Calculated properties

Task: estimate the HSE06 result for CdZn3Te4 (space group P3m1).
Answer: calculated smallest direct gap 1.843 eV

Q: What does r2SCAN give for AgNiP (space group P4/nmm)?
A: The volume is 14.3 Å³/atom.

Q: What does HSE03 give for Mn2PdGe (space group P4/mmm)?
A: The volume is 15.7 Å³/atom.

Q: What does PET-OMat-S (machine-learned potential) give for In6AlSb7 (space group R3m)?
A: The elastic constant C44 is 15.87 GPa, the Poisson's ratio (Hill average) is 0.313, the Vickers hardness (empirical estimate) is 2.679 GPa, the longitudinal speed of sound in a polycrystal is 3.529 km/s, the transverse speed of sound in a polycrystal is 1.842 km/s and the elastic Debye temperature is 186.6 K.